DFT results

| Compound | System | Theory | Remark | Log10 of the uptake rate on Cu(111) over that on HfO2 (150 °C) | Log10 of the uptake rate on Cu(111) over that on HfO2 (250 °C) | Log10 of the uptake rate on Cu(111) over that on HfO2 (350 °C) |
|---|---|---|---|---|---|---|
| Cu(111) (clean) vs. a-HfO2 (6.7 OH nm⁻²) | initial uptake of HfI4 after the inhibitor acetylacetone (enol) (100 Pa; a full layer wherever it stays), P_prec = 10 Pa | transition-state theory on optB88-vdW//r²SCAN+rVV10 (no better than guessing on published processes) | r2SCAN+rVV10 missed its lab check on sticking probabilities; first steps on ideal surfaces, not a film's selectivity; one patch of a glass that a learned potential made; this approach missed its lab check on selectivity; uptake on Cu(111) is rough; uptake on HfO2 is rough | 10.2 | 9.3 | 7.8 |